Calculated properties

According to DFT (r2SCAN), Cu<sub>4</sub>Ge<sub>2</sub>Zr<sub>3</sub> (P-62m) has an atomic volume of 15.8 Å^3/atom.

At the DFT (r2SCAN) level, KNaTl2I4 (P2/m) shows a smallest first-neighbour distance of sodium of 3.339 Å and a distance from sodium to the furthest atom in its first coordination sphere of 3.354 Å.

At the DFT (PBEsol) level, MgPdPtSi (Pmmm) shows a lowest zone-center optical phonon frequency (negative if imaginary) of 62.78 1/cm.

At the hybrid DFT (HSE06) level, As<sub>2</sub>GaIn<sub>2</sub>P (Imm2) shows an electron effective mass m* of 0.05 m₀.

At the r2SCAN+rVV10 level, Fe<sub>2</sub>Ga<sub>2</sub>La (I4/mmm) shows an atomic volume of 18.4 Å^3/atom.

According to hybrid DFT (HSE06), YRh2Sn (I4/mmm) has an atomic volume of 17.8 Å^3/atom.

At the DFT (PBEsol) level, HfTa3Rh4 (Cm) (+1.6% biaxial strain in the (001) plane) shows a lowest zone-center optical phonon frequency (negative if imaginary) of 67.19 1/cm.

According to DFT (r2SCAN), C<sub>3</sub>Nb<sub>2</sub>W<sub>2</sub> (Imm2) has a formation energy of -0.29 eV atom⁻¹.